Calculated properties

[PET-OMAD-S (machine-learned potential)] SiC in R3m, rhombohedral (remark: doubtful: it includes the strain energy of another functional's geometry): ΔEf = 0.3 eV per atom [observed: SiC (phase not stated): formation enthalpy -65.3 kJ/mol (298 K, marked uncertain)]
[DFT-LDA] CaSn2O3 in P4/nmm, tetragonal (remark: doubtful: it includes the strain energy of another functional's geometry): ΔEf = -1.9 eV per atom
[TPSS] SbTe4 in P4/mcc, tetragonal (remark: doubtful: it includes the strain energy of another functional's geometry): ΔEf = 0.0 eV per atom
[DFT (PBE)] CdHgS2 in F-43m (remark: doubtful: it includes the strain energy of another functional's geometry): ΔEf = -0.4 eV per atom
[DFT (PBEsol)] ScSn2TaO6 in Amm2, orthorhombic: ΔEf = -2.4 eV per atom
[DFT (PBE)] V6Cu2CO in P4/mmm, tetragonal: ΔEf = -0.4 eV per atom
[DFT (PBE)] ordered AsSbSe0.5Te2.5 in Pm, monoclinic: ΔEf = -0.1 eV per atom
[AM05] Mg3HgZn2O6 in P3m1, trigonal (remark: doubtful: it includes the strain energy of another functional's geometry): ΔEf = -1.8 eV per atom
[DFT (PBEsol)] Sn2Ge5Se7 in C2/m, monoclinic: ΔEf = -0.3 eV per atom
[DFT (PBEsol)] Sr4WFe3O12 in P4/mmm, tetragonal: ΔEf = -2.3 eV per atom
[DFT (PBEsol)] V3Ti2Ge3 in P63/mcm, hexagonal: ΔEf = -0.4 eV per atom
[DFT (PBEsol)] TlGaTe2 in P4/mmm, tetragonal: ΔEf = 0.0 eV per atom
[DFT (PBE)] CsLiWO4 in I-4, tetragonal: ΔEf = -2.3 eV per atom
[DFT (PBE)] ordered Ga0.75Al0.25P in P-4m2, tetragonal: ΔEf = -0.5 eV per atom
[r2SCAN meta-GGA] Co3PdSi8 in C2/m, monoclinic: ΔEf = -0.4 eV per atom
[rSCAN] PbCdS2 in Pmn21, orthorhombic (remark: doubtful: it includes the strain energy of another functional's geometry): ΔEf = -0.7 eV per atom